amorphous oxide with a metal composition of In:Ga:Zn = 3:1:1, Ga atom (neighbours O at 1.84, 1.90 and 1.91 Å; nearest metal In at 3.03 Å; 1.87 Å from the defect) with the most spin in its sphere at an O vacancy with one H 2.2 Å away (charge 0; as H on metal; the missing O was bonded to 2 In and 1 Ga; the metals nearest to the vacant site are In at 1.7 Å, Ga at 1.9 Å, In at 2.9 Å, Zn at 3.2 Å and In at 3.4 Å) by HSE06 on r2SCAN geometries (remark: a learned potential made the glass; it may ionize in a larger cell; this form is never the stable one in HSE06) → s-channel spin population in the atom's projector augmented-wave sphere 0.061 electrons, p spin population ρ$_{p}$ inside the atom's PAW sphere 0.066 electrons, on-site d spin population (PAW sphere) 0.010 electrons
amorphous oxide with a metal composition of In:Ga:Zn = 2:1:3, In atom (bonded to 6 O; 3.97 Å from the defect) at interstitial H (charge -1; as H on metal; nearest metals Zn at 1.7 Å, Ga at 1.8 Å, In at 2.6 Å, Ga at 3.0 Å and Zn at 3.0 Å) by HSE06 on r2SCAN geometries (remark: such values missed their lab check, which had only other elements; a learned potential made the glass; usually not the lowest form at this charge; the sign means little, as η is near 1) → QCC C_Q for In-115 143 MHz
gaseous InMe2Ph, name: dimethyl(phenyl)indium by binary-encounter-Bethe (BEB) theory on G0W0 levels//ωB97X-D3(BJ) (remark: not checked against measurements) → total electron impact ionisation cross-section at 10 eV 0.578 Å², total electron impact ionisation cross-section at 12 eV 1.92 Å², total electron impact ionisation cross-section at 15 eV 4.84 Å², total electron impact ionisation cross-section at 20 eV 10.4 Å², total electron impact ionisation cross-section at 30 eV 18.3 Å², total electron impact ionisation cross-section at 50 eV 24.5 Å²
Si3N4 on the polar faces of Al0.25Ga0.75N, Si atom (bonded to 4 N at 1.68 to 1.85 Å; 2.4 Å from the defect's centre; 1.6 Å into the amorphous Si3N4 from the interface at the N face (000-1) of Al0.25Ga0.75N) at an N vacancy (charge +3; 0.8 Å into the Al0.25Ga0.75N from the interface at the N face (000-1) of Al0.25Ga0.75N) in a stack by r2SCAN ΔSCF on HSE06 geometries (remark: atoms' shifts narrowly missed their lab check; one small model of the interface; a final state kept from drawing electrons into an empty level; the frozen core made Si's shifts 12% too large in test molecules) → ΔE$_{B}$(Si 2p) relative to the same atom in the defect-free system 1.55 eV
dissociation of adsorbed Co(CO)$_{3}$(NO) into adsorbed Co(CO)$_{3}$ and NO on mixed Al/Co-terminated CoAl(110) precovered with 14.3 aluminum atoms per nm², 0.91 nm² cell by harmonic transition-state theory on RPBE//rev-vdW-DF2 (remark: the surface itself rearranges; only an estimate, as no saddle converged; may be too fast, as any rise to the separated fragments isn't counted) → log₁₀ of the surface reaction probability per collision from the gas phase at 300 °C 0.0
encounter complex of ZrF$_{4}$ and (CH$_{3}$)$_{3}$CNH$_{2}$ in the gas-phase protolysis yielding Zr((CH$_{3}$)$_{3}$CNH)F$_{3}$ and HF, singlet by ωB97X-D3(BJ) → entropy minus the summed entropies of the isolated reactants, all at 1 bar and 298 K -155.4 J/(mol K), Hirshfeld partial charge summed over the first reactant's atoms -0.27 e
α-cristobalite SiO2(101) with 4.9 NH2 per nm², surface N atom (bonded to H and Si, and to Si of the adsorbate; donating an H bond to N; level with the adsorbate-free surface's top heavy atom) beside the adsorbed product of the step N-H* + Si2Cl6 → N-Si(SiCl3)Cl2* + HCl (SiCl3 = trichlorosilyl), coverage 0.61 per nm² by r2SCAN ΔSCF on r2SCAN+rVV10 geometries (remark: its lab check passed, but had no case like this; one of several forms of this termination; the surface is metastable, as it has a lower form; the product may have lower forms) → E$_{B}$(N 1s) (adsorbate-free surface E$_{vac}$ = 0, calibrated to one experimental line) 402.69 eV
wurtzite GaN (space group P63mc), In on Ga's site next to a vacancy of Ga, charge 0, spin 3/2, about Cs symmetry, nucleus: In with 4 N at 2.06 to 2.15 Å, part of the defect, 3.22 Å from the atom with the most spin by HSE (remark: the isotropic part lacks core polarization) → isotropic hyperfine coupling constant a$_{iso}$ for ¹¹⁵In -25.1 MHz, anisotropic ¹¹⁵In hyperfine interaction constant b (A∥ = a + 2b) 0.78 MHz
non-crystalline In-Zn oxide of metal composition In:Zn = 1:5, Zn atom (bonded to 4 O and 1 H; to 4 O without the defect; 1.93 Å from the defect) at an O vacancy holding one H (charge -1; as H on metal; the missing O was bonded to 1 In and 3 Zn; nearest metals Zn at 1.6 Å, Zn at 1.9 Å, In at 2.1 Å, Zn at 2.5 Å and Zn at 3.1 Å) by r²SCAN (remark: not checked against measurements; a learned potential made the glass; it may ionize in a larger cell; metals trap two of the electrons, and in HSE06 such forms are almost never as stable as charge +1; without the cell's charged background, about 0.2 eV higher per unit of positive charge; with the core hole its sign may differ) → initial-state Zn 1s core-level shift (CLS) from the mean Zn binding energy in the defect-free film 0.32 eV, initial-state Zn 1s core-level binding energy shift relative to the same atom in the defect-free structure -0.28 eV
rhombohedral bismuth triselenide, interstitial nickel, with the pure elements as reservoirs by rev-vdW-DF2 with HSE06 band edges (remark: a lower state may be missing; not checked against measurements) → midgap formation energy 0.66 eV, most stable charge state with the Fermi level at midgap 0.00 e
molybdenum mononitride (space group Pnma, no. 62), oxygen diffusing interstitially, at rest O takes a site of N and pushes that atom out by r2SCAN+rVV10 on rescaled r2SCAN geometries (remark: not checked against measurements; the lowest interstitial has a host atom off its site, which may take a high barrier to reach; in the undisturbed crystal it would dissolve less, bind to vacancies much more strongly and perhaps move faster; the small cell strains the saddle, raising its energy; one hop wasn't confirmed by a DFT saddle, so a barrier may be higher; a lower path may have been missed; reaching this path from the most stable site may cost more) → migration energy E$_{m}$ along [010] excluding zero-point energy 2.61 eV, ZPE-corrected migration barrier in the [010] direction (ZPE from r2SCAN) 2.62 eV
clean Ir(111) single-crystal surface, ordered monolayer of the thiol C6HF5S (R-SH → RS* + ½ H2, R = pentafluorophenyl), 3.14 molecules per nm², 2 per cell by BEEF-vdW on rev-vdW-DF2 geometries (remark: not checked against measurements; a thicker slab probably binds a little more strongly; a ring has leant over, and binds through its carbons) → SAM formation energy per molecule vs the unfunctionalized surface and gas-phase precursor (negative if exothermic) -1.21 eV
aqueous conversion of [Ti(C6H13NO3)(OH)2] (distorted octahedral, singlet, ligand bound by 2 alcohol O, 1 alcohol OH and 1 amine N, protonated at coordinated alcohol O) to [Ti(C6H12NO3)(OH)(H2O)] (octahedral, singlet, ligand bound by 3 alcohol O and 1 amine N), balanced by liquid water; ligand, in any protonation state: triethanolamine by r2SCAN-D4/SMD//B3LYP-D4 with no outer waters (remark: not checked against measurements) → Gibbs energy change under standard-state conditions at 25 °C 2.0 kJ mol⁻¹
bixbyite indium sesquioxide (space group Ia-3, no. 206), interstitial nickel, charge +2, 2 unpaired electrons by HSE → Ni self-force constant along the softest principal axis 11.3 eV/Å², intermediate principal value of the onsite force-constant tensor Φ$_{ii}$ of the nickel atom 11.3 eV/Å², on-site spring constant k$_{max}$ of nickel in the direction of greatest stiffness 11.7 eV/Å²
m-zirconium oxide, lanthanum at the zirconium position adjacent to chlorine at the oxygen position, charge +1, spin 1/2, on the O site with 3 Zr at a mean 2.09 Å, about C1 symmetry, nucleus: Zr with 6 O at 2.03 to 2.32 Å and 1 Cl at 2.49 Å, 2.32 Å from the atom with the most spin by DD-PBE0 on HSE06 geometries (remark: this charge is never the stable one; the isotropic part is numerically unsure by about 3 MHz; the isotropic part lacks core polarization) → ⁹¹Zr isotropic hyperfine coupling constant 6.94 MHz
a-Al$_{2}$O$_{3}$ (7.2 OH/nm²), surface Al atom (bonded to 5 O, and to O of the adsorbate; 2.0 Å below the adsorbate-free surface's top heavy atom) beside intact adsorbed Ti(OiPr)4, coverage 0.45 per nm² by r2SCAN ΔSCF on r2SCAN+rVV10 geometries (remark: its lab check passed, but had no case like this; one small patch, and a learned potential made the glass; the surface is metastable, as it has a lower form; its calibration, in a metal, may not carry over; a bond of the surface opens) → E$_{B}$(Al 2p3/2) (adsorbate-free surface E$_{vac}$ = 0, calibrated to one experimental line) 79.81 eV
Ni(iPr-amd)2 adsorbed on Ni/Si-terminated NiSi(111) precovered with 7.8 Ni per nm², 1.54 nm² cell, iPr-amd: N,N'-diisopropylacetamidinate by rev-vdW-DF2 (remark: the surface itself rearranges; close to its periodic image, so may depend on the cell's size) → max. Ni-N bond length (adsorbate) 2.04 Å, max. C-N bond length (adsorbate) 1.51 Å
B-La codoped zincblende AlN with 8.33% and 8.33% of the cations replaced, respectively, stress-free, one quasi-random Al40B4La4N48 cell by r²SCAN (remark: not checked against measurements) → energy relative to the wurtzite phase 53.0 meV per formula unit
H-terminated Si(110) (one H per surface Si atom), etch step H(g) → H (on the site's neighbour Si), with the surface's Si-Si parted (the first reaction of H• near the Si-Si chain bond of (*Si)(*SiH)2SiH), 1.25 nm² cell by r2SCAN+rVV10 → ΔZPE of reaction, from isolated reactants to product 0.19 eV
SiH$_{2}$I$_{2}$* → SiH$_{2}$I* + I* on the Si-terminated Mo$_{3}$Si(110) surface with 3.7 N(CH$_{3}$)$_{2}$/nm² preadsorbed, 1.35 nm² cell by optB88-vdW//rev-vdW-DF2 (remark: not checked against measurements; the layer rearranges into a higher form than its reference, and a lower one may exist; the search may have missed a lower arrangement of the layer) → surface reaction energy ΔE, each adsorbate in its own cell -0.70 eV
dissociation of adsorbed NH$_{3}$ into NH$_{2}$* and H* on Rh(111) bearing 1.3 hexafluoroacetylacetonate per nm², 1.57 nm² cell, hfac: hexafluoroacetylacetonate by optB88-vdW//rev-vdW-DF2 (remark: the same calculation in rev-vdW-DF2 missed its lab check on clean surfaces' barriers) → barrier height from the adsorbed reactant to the transition state 1.80 eV, reverse activation energy relative to the separately adsorbed products 1.28 eV
amorphous Si3N4 with 4.3 NH2 and 4.3 NH per nm², etch step (*N)3SiF + HF(g) + HF(g) → (*N)2SiF2 + *NH + HF(g) (HF breaking the Si-N back bond, with a second HF as the proton's relay), at the Si that starts bonded to F at 1.60, N at 1.73, N at 1.76 and N at 1.78 Å, whose 1.78 Å bond breaks, 1.16 nm² cell by rev-vdW-DF2//r2SCAN+rVV10 (remark: r2SCAN+rVV10 missed its lab check on barriers; a higher saddle may lie on the way; its edge-sharing tetrahedra may be unusually reactive; one patch of a glass that a learned potential made; one site of one small amorphous model; the surface is metastable, as it has a lower form) → energy of the transition state with respect to the infinitely separated reactants -0.75 eV, reverse barrier from the adsorbed products 1.50 eV
Si4O5N2 on Si(001), N atom (bonded to 3 Si at 1.74 to 1.85 Å; 3.0 Å from the defect's centre; 2.0 Å into the amorphous Si4O5N2 from the interface) at an N vacancy (charge +1; 1.6 Å into the amorphous Si4O5N2 from the interface) in a stack by HSE06 ΔSCF (remark: atoms' shifts narrowly missed their lab check; one small model of the interface) → N 1s CLS vs. mean BE inside defect-free a-Si$_{4}$O$_{5}$N$_{2}$ 0.21 eV
pristine TiN(100), surface Ti atom (bonded to 5 N, and to Se of the adsorbate; 0.1 Å below the adsorbate-free surface's top heavy atom) beside intact adsorbed H2Se, coverage 0.86 per nm² by r2SCAN ΔSCF on r2SCAN+rVV10 geometries (remark: its lab check passed, but had no case like this; its calibration, in a metal, may not carry over) → Ti 2p3/2 binding energy (referenced to the Fermi level, calibrated to one measured line) 454.79 eV
amorphous oxide with a metal composition of In:Ga:Zn = 2:3:1, Ga atom (bonded to 4 O; 3.22 Å from the defect) at interstitial H (charge -1; as a hydroxyl; nearest metals Zn at 2.3 Å, Ga at 2.5 Å, In at 2.7 Å, In at 3.0 Å and Ga at 3.1 Å) by LAK on r2SCAN geometries (remark: such values missed their lab check; a learned potential made the glass; it may ionize in a larger cell; metals trap two of the electrons, and in HSE06 such forms are almost never as stable as charge +1; includes a lasting rearrangement of the glass) → C_Q(⁷¹Ga) 18.3 MHz
polar Pca2₁ phase of Hf$_{0.5}$Zr$_{0.5}$O$_{2}$ with 12.5 cat.% Ho and compensating vacancies on 3.12% of O sites, stress-free, one quasi-random Hf14Zr14Ho4O62 cell, single domain, axis 1 the long one and 3 along the polarization as counted from fluorite by HSE (remark: not checked against measurements) → e$_{31}$ -0.22 C m⁻², e$_{32}$ -1.00 C m⁻², e$_{15}$ 0.16 C m⁻², e$_{24}$ 0.65 C m⁻²
tantalum monoarsenide (space group I4$_{1}$md, no. 109), unsupported (001) film with a thickness of 2.34 nm, made, 16 atomic layers, unlike faces with the top one Ta-terminated, 300 K, current along the less conductive in-plane <100> axis, by projection on atomic spheres by r²SCAN (remark: a lower magnetic state may have been missed; the relaxation wasn't fully converged; magnetic here, unlike the bulk, perhaps spuriously) → fraction of the ballistic conductance carried by layer 1 from the top (Ta) 22.2 %, fraction of the ballistic conductance carried by layer 2 from the top (As) 2.4 %, fraction of the ballistic conductance carried by layer 3 from the top (Ta) 13.6 %, fraction of the ballistic conductance carried by layer 4 from the top (As) 1.5 %, fraction of the ballistic conductance carried by layer 5 from the top (Ta) 10.4 %, fraction of the ballistic conductance carried by layer 6 from the top (As) 1.1 %
single interstitial Ni atom in a-ZrO$_{2}$, charge +1, Fermi level at mid-gap, mean over cells' lowest sites by DD-PBE0 on r2SCAN geometries (remark: not checked against measurements; a learned potential made the glass) → solution energy relative to an isolated Ni atom -3.76 eV
polar orthorhombic (Pca21) ZrO2 with Be on 3.12% of the cation sites and compensating vacancies on 1.56% of the O sites, clamped to the polar phase's (111) plane at +2% biaxial strain, in its own lowest orientation, one quasi-random Zr31BeO63 cell by LDA (remark: not checked against measurements) → shortest edge length of the pseudo-cubic unit cell 5.049 Å, pseudocubic lattice parameter b$_{pc}$, with a$_{pc}$ ≤ b$_{pc}$ ≤ c$_{pc}$ 5.073 Å, largest of the three pseudocubic cell lengths 5.250 Å
cubic Y2O3 (space group Ia-3), N on O's site next to N on O's site, charge -1, spin 1/2, about C2 symmetry, nucleus: Y with 5 O at 2.24 to 2.37 Å and 1 N at 2.28 Å, 2.28 Å from the atom with the most spin, mean of 2 alike by DD-PBE0 on HSE06 geometries (remark: this charge is never the stable one) → Voronoi spin population of the atom -0.003 electrons
amorphous Ga-Zn oxide (Ga:Zn = 1:2), Ga atom (bonded to 4 O; 2.78 Å from the defect) at interstitial H (charge -1; as a hydroxyl; nearest metals Ga at 2.5 Å, Zn at 2.6 Å, Zn at 2.7 Å, Zn at 2.8 Å and Ga at 2.8 Å) by r²SCAN (remark: such values missed their lab check; a learned potential made the glass; metals trap two of the electrons, and in HSE06 such forms are almost never as stable as charge +1; the sign means little, as η is near 1) → C_Q(⁷¹Ga) 18.4 MHz, quadrupolar asymmetry 0.93
low-density amorphous structure of InGaZnO$_{4}$ at 5.53 grams per cubic centimetre, In atom (neighbours O at 2.09, 2.12, 2.13, 2.16 and 2.26 Å; H at 2.34 Å; nearest metal Ga at 3.02 Å; 2.34 Å from the defect) at an O vacancy holding one H (charge 0; as H on metal; the missing O was bonded to 2 In, 1 Ga and 1 Zn; nearest metals Ga at 1.8 Å, In at 2.0 Å, In at 2.5 Å, Zn at 2.6 Å and In at 3.2 Å) by HSE06 on r2SCAN geometries (remark: not checked against measurements; a learned potential made the glass; this method's Ga and In couplings were 30 to 70% too small in two measured radicals; the isotropic part lacks core polarization; this form is never the stable one in HSE06) → ¹¹⁵In isotropic hyperfine coupling constant 65.8 MHz, ¹¹⁵In A-tensor principal value (smallest by absolute value) 60.9 MHz, principal value of A(¹¹⁵In) with the second-largest magnitude 61.3 MHz, ¹¹⁵In hyperfine coupling tensor principal component (largest in magnitude) 75.3 MHz